{"formula": "LiIrS2", "sg": "P63/mmc, #194", "xc": "PBEsol", "remark": "without LO-TO splitting", "top zone-centre optical mode [1/cm]": 351}
{"formula": "Ca4Sn2Se7S", "sg": "Pm, #6", "xc": "r2SCAN", "remark": "doubtful", "directional harmonic mean hole mass ⟨1/m_h*⟩⁻¹ [mₑ]": 0.591}
{"formula": "C2Cl4S2", "sg": "P21/c, #14", "xc": "PET-OMat-S+D3(BJ) (machine-learned potential)", "minimum optical phonon frequency ω_min at the Γ point (imaginary modes negative) [1/cm]": 13.70}
{"formula": "Ba2Cd2P2O", "sg": "I4/mmm, #139", "xc": "HSE06", "calculated energy gap [eV]": 0.35}